{"formula": "KNa7Co2O6 (potassium sodium cobalt oxide)", "sg": "C2/m, No. 12", "xc": "PBE+U", "energy of formation [eV per atom]": -1.49}
{"formula": "V3AlC2 (vanadium aluminum carbide)", "sg": "P63/mmc, No. 194", "xc": "MACE-MPA-0 (machine-learned potential)", "energy of formation [eV per atom]": -0.56}
{"formula": "WMoO5 (tungsten molybdenum oxide)", "sg": "I4mm, No. 107", "xc": "RPBE", "remark": "doubtful: it includes the strain energy of another functional's geometry", "energy of formation [eV per atom]": -1.75}
{"formula": "Cd5S3Se2", "sg": "R3m, No. 160", "xc": "PET-MAD-S 1.6 (machine-learned potential)", "energy of formation [eV per atom]": -0.80}
{"formula": "MnCd3O4", "sg": "Pm-3m", "xc": "r2SCAN", "remark": "not the ground state; doubtful: it includes the strain energy of another functional's geometry", "energy of formation [eV per atom]": -1.38}
{"formula": "Ni2PI", "sg": "P3m1, No. 156", "xc": "MACE-MPA-0 (machine-learned potential)", "remark": "doubtful: it relaxed to a cell whose proportions differ from the given one's by over 8%", "energy of formation [eV per atom]": -0.09}
{"formula": "InGaAl8P10 (indium gallium aluminum phosphide)", "sg": "Cm, No. 8", "xc": "PET-MAD-S 1.6 (machine-learned potential)", "energy of formation [eV per atom]": -0.67}
{"formula": "PtSSe", "sg": "P3m1, No. 156", "case": "P3m1 order with 25% unlike pairs", "xc": "LDA", "remark": "doubtful: it includes the strain energy of another functional's geometry", "energy of formation [eV per atom]": -0.50}
{"formula": "Cu3Au-type PdCu3", "case": "started as P4/mmm (form 2)", "xc": "PET-MAD-S 1.6 (machine-learned potential)", "energy of formation [eV per atom]": -0.10}
{"formula": "Hf2Zr2C3N", "sg": "R-3m, No. 166", "xc": "PET-MAD-S 1.6 (machine-learned potential)", "energy of formation [eV per atom]": -1.35}
{"formula": "Y6Mn7Al16 intermetallic", "sg": "I4/mmm, No. 139", "xc": "PBE", "energy of formation [eV per atom]": -0.33}
{"formula": "BaPbTi2O6", "sg": "P4mm", "xc": "PBE", "energy of formation [eV per atom]": -2.72}